DFT results

Mg₂Pd₂Ga [Immm] by HSE06 hybrid DFT → DOS within ~0.2 eV of EF 0.317 states/eV per atom, shear modulus (VRH average) 30.70 GPa, E_VRH 82.49 GPa, Poisson's ratio from the Hill-averaged bulk and shear moduli 0.344, aggregate compressional wave velocity VP 4.524 km s⁻¹, aggregate shear-wave velocity VS 2.208 km s⁻¹
Lu₂MoO₆ [I4̄2m] by GGA-PBEsol → static dielectric constant 12.2
HgTe [P3221] by GGA-PBEsol → calculated energy gap 0.35 eV [experiment: HgTe (phase not stated): band gap = 0.0 eV (zero-gap material)]
SrGdO4 [Cm] by TM → electron spin polarization in an energy window around EF 99.40 %, largest atomic spin magnetic moment 6.717 Bohr magnetons
La₂OSeF₂ [R3̄m] by M08-SO → calculated energy gap 5.44 eV
NaAsS₂ [C2/c] by PET-MAD-S 1.6 (machine-learned potential) → shear modulus (VRH average) 14.17 GPa, E_VRH 35.84 GPa, Poisson's ratio from the Hill-averaged bulk and shear moduli 0.265, aggregate compressional wave velocity VP 3.865 km s⁻¹, aggregate shear-wave velocity VS 2.186 km s⁻¹, Debye temperature ΘD from the average sound velocity 255.7 K
CdIn₂SnN₄ [I4̄2m] by PET-OMat-S (machine-learned potential) → cell volume per atom 16.1 Å3/atom
GaAl6N4As3 [R3m] by SevenNet-0 (machine-learned potential) (remark: doubtful: it relaxed to a cell whose proportions differ from the given one's by over 8%) → lowest zone-center optical phonon frequency (negative if imaginary) 23.57 1/cm